DFT results

Q: What does r²SCAN on HSE06 geometries give for Ti at the Ge position (Ti_Ge) in α-quartz GeO2 [#152] (charge +1, spin 1/2, about C1 symmetry, nucleus: Ge with 4 O at 1.73 to 1.76 Å, 4.22 Å from the atom with the most spin) (remark: a lower, rearranged state exists)?
A: The quadrupole coupling eQVzz/h of ⁷³Ge is -17.6 MHz and the net spin on the atom (in its Voronoi cell) is -0.001 electrons.

Q: What does hybrid DFT (HSE06) give for the Ge-Mn pair (Ge_Ga–Mn_Ga) in hexagonal GaN (charge 0, spin 5/2, about C1 symmetry, nucleus: Ge with 4 N at 1.83 to 1.89 Å, part of the defect, 3.21 Å from the atom with the most spin)?
A: The quadrupole coupling eQVzz/h of ⁷³Ge is 17.1 MHz, the field-gradient asymmetry η is 0.28, the net spin on the atom (in its Voronoi cell) is 0.011 electrons, the net s spin on the atom (in its PAW sphere) is 0.002 electrons, the net p spin on the atom (in its PAW sphere) is 0.003 electrons and the net d spin on the atom (in its PAW sphere) is 0.002 electrons.

Q: What does PBEsol on HSE06 geometries give for the Ge-vacancy pair (Ge_Al–V_Al) in w-AlN (charge 0, spin 1, about C1 symmetry, nucleus: Ge with 4 N at 1.79 to 1.90 Å, part of the defect, 3.75 Å from the atom with the most spin)?
A: The quadrupole coupling eQVzz/h of ⁷³Ge is 32.4 MHz and the net spin on the atom (in its Voronoi cell) is 0.001 electrons.

Task: estimate the r²SCAN on HSE06 geometries result for the Cl-Ge pair (Cl_O–Ge_Al) in alpha-Al2O3 (charge -1, spin 1/2, about C1 symmetry, nucleus: Ge with 3 O at 2.01 to 2.10 Å and 1 Cl at 2.65 Å, part of the defect and with the most spin).
Answer: quadrupole coupling eQVzz/h of ⁷³Ge 154 MHz and net spin on the atom (in its Voronoi cell) 0.538 electrons